Q: What does PET-OMat-S (machine-learned potential) give for CoIrSi₂ [P2₁]?
A: The lowest optical phonon at the zone centre (negative if imaginary) is 86.50 cm⁻¹.

Task: estimate the r²SCAN result for Mo₂TaW [Cmm2].
Answer: lowest optical phonon at the zone centre (negative if imaginary) 102.2 cm⁻¹

Task: estimate the EAM (force field) result for Fe2CoNi [Pmmm].
Answer: lowest optical phonon at the zone centre (negative if imaginary) 84.33 cm⁻¹

Task: estimate the SevenNet-0+D3(BJ) (machine-learned potential) result for Mo₂S₂SeTe [Pm].
Answer: lowest optical phonon at the zone centre (negative if imaginary) 13.18 cm⁻¹